First-principles data

At the r²SCAN+U level, TiP3O9 (Cc) shows a K/μ of 1.26, a longitudinal sound velocity of 6.04 km/s, a transverse sound velocity of 3.75 km/s, an average sound velocity of 4.14 km/s, a Debye temperature of 528 K and an amorphous limit of the lattice thermal conductivity of 1.4 W/m·K.